Simulation summary

MoMnRuZn (F-43m), same cell size and shape as MoMnFeZn by PBEsol+DMFT => maximum long-time d-shell magnetic moment in the paramagnetic phase 1.036 μ_B, highest instantaneous on-site magnetic moment of the d electrons 2.200 μ_B, quasiparticle mass enhancement 1.789
AgNaIn2Te4 (I-4) by hybrid DFT (HSE06) (remark: doubtful: it includes the strain energy of another functional's geometry) => formation energy from the elements -0.6 eV/atom
NbW4 (I4/m) by MS-B86bl => electronic density of states near the Fermi level (within about 0.2 eV) 0.383 states/eV per atom
A15 Cr3Rh (Pm-3n), +4.5% shear strain between [110] and [001] by DFT (r2SCAN) => calculated band-gap energy 0.0 eV; vs lab value: unstrained Cr3Rh (A15, Pm-3n): band gap = 0 eV (a metal, no gap)
NaBiHf2O6 (C2/m) by MACE-MPA-0 (machine-learned potential) => bulk modulus B_0 65 GPa
KAlSiO4 (I-4), (001) biaxial strain, ε = -1.5% by DFT (PBEsol) => reciprocal of the direction-averaged inverse hole effective mass 2.629 m_e, median energy of optical excitations 12.42 eV, total energy per atom referenced to zero strain 2.342 meV/atom, mean in-plane stress σ_∥ (positive = tensile) -1.476 GPa
Zr2CoPtCu2In2 (P-4m2) by DFT-LDA => calculated band-gap energy 0.0 eV
Ti4Te3SeH4I4 (R3m), same cell size and shape as Hf4Te3SeH4I4 by optB88-vdW => calculated band-gap energy 0.8 eV